Computed values

Calculations on the reaction MeSO3H → O3SMe* + H* (by O-H scission, opening one of the surface's Si-O bonds; MeSO3H = methanesulfonic acid) on amorphous SiO2 with 4.1 OH per nm² (1.45 nm² cell) with r2SCAN+rVV10 (remark: this method missed its lab check on barriers; a lower path may exist; one patch of a glass that a learned potential made; the slab has a lower form) yield a barrier height measured from the adsorbed state of 1.22 eV and an energy of the transition state with respect to the separated reactants of -0.02 eV.

With ωB97M-V//r2SCAN+rVV10, we obtain for the reaction N-H* + HfCl4 → N-HfCl3* + HCl (first ligand exchange) on Si(100)-(2×1) with NH2-Si-Si-H dimers, all oriented the same way along the row (in-plane supercell area 1.18 nm²) (remark: r2SCAN+rVV10 missed its lab check on barriers; a higher saddle may lie on the way) a ΔE‡ (from the adsorbed state) of 1.37 eV, an E_TS − E(separated reactants) of -0.66 eV, an activation energy of the reverse reaction starting from an intermediate of 0.60 eV and an overall kinetic barrier for reaction and desorption (largest cumulative climb between any state and a later one) of 2.41 eV.